compound  space group  system  functional  result
CoPtNi3Al5  P4mm, #99  Hg_Al center (site 5 of 5), substitution level 1/20  rev-vdW-DF2  density of states within about 0.4 eV of the Fermi level 0.472 states/eV per atom
NiBi  Cmcm, #63  Mn_Ni center, substitution level 1/12  r2SCAN+rVV10  density of states within about 0.4 eV of the Fermi level 0.612 states/eV per atom; spin polarisation near the Fermi level -6.19 %; net spin moment of the cell 4.478 μB; largest spin moment on one atom 3.947 μB